Computed values

KCdGeAs2 [P-1] by r²SCAN+rVV10 => nearest neighbours (Ge–Ge) 2.43 Å, nearest neighbours (Ge–As) 2.44 Å, nearest neighbours (Cd–As) 2.64 Å, nearest neighbours (K–As) 3.29 Å
Y3Cu [Pnma] by r2SCAN meta-GGA => mean Bader basin volume (Y) 25.2 Å³, mean Bader basin volume (Cu) 35.0 Å³
In4B6O15 [R3] by r²SCAN + spin-orbit coupling => valence spin splitting 3 meV, conduction spin splitting 0.00 meV
TlSbBr6 [C2/c] by r²SCAN+rVV10 => mean Bader charge (Tl) 0.72 e, mean Bader charge (Sb) 1.82 e, mean Bader charge (Br) -0.42 e
ThPtH [P21/m] by r2SCAN meta-GGA => colour CIELAB (L*) 72, colour CIELAB (a*) -1, colour CIELAB (b*) -1, colour CIELAB (C*) 2
Sr2MnMoO6 [P21/c] by r²SCAN+U => electron mass (along b) 1.8 m_e, electron mass (at 2° from c) 2.9 m_e, electron mass (at 2° from the normal to the bc plane) 9.9 m_e
Ba2Al3Si2 [C2/m] by r2SCAN meta-GGA => states at the Fermi level 0.35 per eV per atom
L12 Ni3Sn [Pm-3m] by r2SCAN meta-GGA => colour CIELAB (L*) 84, colour CIELAB (a*) 0.00, colour CIELAB (b*) 15, colour CIELAB (C*) 15